We ran optB88-vdW on an yttrium-for-lanthanum substitution in orthorhombic LaGa2 [#65] (12.5% Y doping, -2.4% biaxial strain in the (11-20) plane) and found that its density of states within about 0.4 eV of the Fermi level is 0.539 states/eV per atom.

We ran PBEsol on Mn4Fe3RuNi4Ga4 [P-43m] and found that its density of states within about 0.4 eV of the Fermi level is 0.722 states/eV per atom, its spin polarisation near the Fermi level is 49.64 %, its largest spin moment on one atom is 2.803 μB, its magnetocrystalline anisotropy (positive for an easy axis) is 0.000 meV/atom, its magnetocrystalline anisotropy per volume (positive for an easy axis) is 0.000 MJ/m³ and its orbital moment of the most magnetic element is 0.019 μB.

When cubic La4O [#221] is calculated with mBEEF, the density of states within about 0.4 eV of the Fermi level is 1.095 states/eV per atom.

When a neutral carbon vacancy in rhombohedral Zr3CN [#160] (35-site supercell) is calculated with r²SCAN (remark: doubtful: the average over energy may be far from the value at the Fermi level itself, and can even change the other way), the density of states within about 0.4 eV of the Fermi level is 0.563 states/eV per atom.

When a lead-for-indium substitution in tetragonal La4InTe3 [#139] (on 1 of 4 sublattice sites) is calculated with LDA, the density of states within about 0.4 eV of the Fermi level is 0.556 states/eV per atom.

We ran LDA (VWN) on Ag8Al3 [C2/m] and found that its density of states within about 0.4 eV of the Fermi level is 0.273 states/eV per atom.

When Mg3Ir2RhSn3 [P-62m] is calculated with MS-PBEl, the density of states within about 0.4 eV of the Fermi level is 0.430 states/eV per atom.

When a neutral Au-on-Ag antisite (site 1 of 2) in PdAuAg6 [P-6m2] (24-atom cell) is calculated with HSE06, the density of states within about 0.4 eV of the Fermi level is 0.235 states/eV per atom.

When trigonal BaScP2O8 [#164] is calculated with HSE06, the density of states within about 0.4 eV of the Fermi level is 0.575 states/eV per atom.

When trigonal ZrSnS2Te2 [#156] is calculated with rVV10, the density of states within about 0.4 eV of the Fermi level is 0.440 states/eV per atom.

When a phosphorus-for-tellurium substitution (next to 1 Cd, 1 Pb and 4 Sn) in tetragonal Pb2CdSnTe4 [#99] (on 1 of 16 sublattice sites) is calculated with LDA, the density of states within about 0.4 eV of the Fermi level is 0.284 states/eV per atom.

When monoclinic IrNi2RuCu2 [#12] is calculated with r²SCAN, the density of states within about 0.4 eV of the Fermi level is 1.002 states/eV per atom.